- Al4 As2 P1 Sb1 (100) (space group I-42m), 11.5 Å film: DFT-LDA electron affinity χ 4.85 eV
- Ag1 F1 (10-10) (space group P6_3/mmc), 7.9 Å film: r²SCAN electron affinity χ 5.21 eV
- Ba2AuSb (space group Fm-3m), (110) surface, 11.5 Å film: PBEsol+D3 electron affinity χ 2.70 eV
- AgBSe2 (space group I-42d), (110) surface, 8.0 Å film: GGA-PBEsol electron affinity χ 3.83 eV